First-principles data

- boron thiophosphate (I-4, No. 82), Si_{B} center, substitution level 1/5: PBEsol substitutional energy 1.0 eV
- In2PSb (P-4m2, No. 115), Si_{Sb} center, substitution level 1/8: PBEsol substitutional energy 0.9 eV
- Ba2SrTi3O9 (Amm2), La substituting for Ba (site 1 of 2), 1 in 4: MACE-MPA-0 (machine-learned potential) substitutional energy -1.6 eV
- Ag3SbSe3 (R3c, No. 161), Cd_{Sb} center, substitution level 1/4: MS2 (remark: doubtful: it includes the strain energy of another functional's geometry) substitutional energy -0.1 eV
- ferroelectric LiTaO3 (R3c), Pb substituting for Li, 1 in 8: rSCAN (remark: doubtful: it includes the strain energy of another functional's geometry) substitutional energy 5.3 eV
- Ga2AlAsSb2 (P3m1), Si substituting for Al, 1 in 4: vdW-DF (remark: doubtful: it includes the strain energy of another functional's geometry) substitutional energy 1.5 eV
- In3Al3P5As (P3m1), Pb substituting for In (site 3 of 3), 1 in 12: PBEsol substitutional energy 1.4 eV
- rutile SnO2 (P42/mnm), B substituting for Sn, 1 in 8: r2SCAN substitutional energy 3.1 eV
- GeSnO4 (Cmmm, No. 65), In_{Ge} center, substitution level 1/4: PBEsol substitutional energy 2.2 eV
- GeSi2 (P1, No. 1), Co_{Si} center (site 2 of 8), substitution level 1/16: PBE substitutional energy 1.4 eV
- Na3AsSe3 (P213), S substituting for Se, 1 in 12: PBE (remark: doubtful: it includes the strain energy of another functional's geometry) substitutional energy -0.1 eV
- Ti3InN4 (Pm-3m, No. 221), C_{N} center (next to 6 Ti), substitution level 1/16: MACE-MPA-0 (machine-learned potential) substitutional energy 1.3 eV